Simulation summary

The (11-20) facet of CdSnMoO6 (P312) (5.3 Å slab) was studied in HSE06@PBE, where its E_vac − E_CBM equals 4.66 eV. Within LDA, a 2D sheet of In3GaSe3S (Pm) (layer count 2) (remark: doubtful) is found to have an E_vac − E_CBM of 4.84 eV. A sheet of GeSSe (P21/m) (3 layers) was studied in r²SCAN+D3(BJ), where its E_vac − E_CBM equals 5.75 eV. Within PBE+D3(BJ), a 2D sheet of InGaSeTe (P3m1) (1 layer thick) (remark: doubtful) is found to have an E_vac − E_CBM of 4.46 eV. The (0 1 0) facet of tantalum pentoxide (Pmmn) (19.5 Å slab) was studied in HSE06@PBE, where its E_vac − E_CBM equals 3.97 eV. Measurements on Ta2O5 (phase not stated) find an electron affinity of 3.3 eV. Within HSE06@PBE, the (0 0 1) facet of zinc tungstate (P2/c) (7.5 Å slab) is found to have an E_vac − E_CBM of 4.25 eV. A sheet of Ge2SSe was studied in r²SCAN, where its E_vac − E_CBM equals 3.17 eV. Within r²SCAN, a 2D sheet of 3R-molybdenum disulfide (layer count 3) (remark: doubtful) is found to have an E_vac − E_CBM of 4.27 eV. Experimentally, MoS2 (P63/mmc) has an electron affinity of 4 eV. The (110) surface of GeSiO4 (C2221) (15.2 Å film) was studied in HSE06@PBE, where its E_vac − E_CBM equals 3.84 eV. Within revPBE+D3(BJ), the (10-10) facet of Cu2InGaO4 (P-3m1) (5.4 Å slab) is found to have an E_vac − E_CBM of 4.36 eV. A 2D sheet of beta-gallium selenide (layer count 2) was studied in PBE+D3(BJ), where its E_vac − E_CBM equals 3.95 eV. In the lab, GaSe (phase not stated) shows an electron affinity of 3.35 eV. The (11-20) facet of In3P2Sb (P3m1) (4.4 Å slab) was studied in HSE06, where its E_vac − E_CBM equals 3.39 eV.